YVRu<sub>2</sub> [P4/mmm, No. 123]; DFT-r2SCAN; D<sub>calc</sub>: 8.69 g/cm3; decomposition energy (negative if stable): 84 meV atom⁻¹; cohesive energy (E<sub>coh</sub>): 5.61 eV/atom; Fermi-level density of states: 0.65 per eV per atom
CaY<sub>3</sub>ZnGaSe<sub>8</sub> [Pmn2<sub>1</sub>, No. 31]; r²SCAN+rVV10; D<sub>calc</sub>: 4.63 g/cm3; decomposition energy (negative if stable): 22 meV atom⁻¹; cohesive energy (E<sub>coh</sub>): 4.70 eV/atom